We ran rev-vdW-DF2 on dimethylamine (DMA) on clean W(110) (0.88 intact molecules per nm²) and found that its shortest adsorbate–surface N–W distance is 2.32 Å.